At the MACE-MPA-0 (machine-learned potential) level, marcasite-type NiSb2 shows a heat of formation of -0.2 eV/atom. Experiment gives it a formation enthalpy of -74.1 kJ/mol (ε). At the PBE level, a free-standing 2D crystal of ordered Zr0.5Ti0.5Se2 shows a lattice parameter a of 3.658 angstrom, a b-axis length of 6.347 angstrom, an average nearest-neighbor distance of 2.606 angstrom, a distance between the outermost atomic planes of 3.201 angstrom and an average distance from Zr to its 6 nearest neighbors of 2.682 angstrom. At the LDA level, a neutral missing selenium atom (V(Se)) (site 2 of 3) in ordered MoS1.25Se0.75 [P3m1, no. 156] (36-atom simulation cell, with respect to the elemental phases) (remark: doubtful: it includes the strain energy of another functional's geometry) shows a formation energy E_f of 2.8 eV. According to r2SCAN, the (100) surface of BaTeS2 [P-42_1m, no. 113] (t_film = 7.2 Å) has an ionisation energy of 5.7 eV. At the r2SCAN level, In2AlN2As [Cm] shows a crystal density of 5.675 g/cm3, an average nearest-neighbor distance of 2.096 angstrom, a lattice parameter a of 13.29 angstrom, a b-axis length of 3.724 angstrom, a c lattice constant of 8.830 angstrom and a lattice angle β of the conventional cell of 105.7 °. According to LDA, the (100) surface of Al2PAs [P-4m2] (17.9 Å film) has an electron affinity (EA) of 4.6 eV. At the PBE level, Na2AgAl3O6 [C2/m, no. 12] shows a heat of formation of -2.3 eV/atom. At the r2SCAN level, ordered Ge1.5Si1.5N4 [P-6, no. 174] shows a theoretical largest spacing between adjacent energy levels near the Fermi level of 3.763 eV and a theoretical E_LUMO − E_HOMO of 3.763 eV.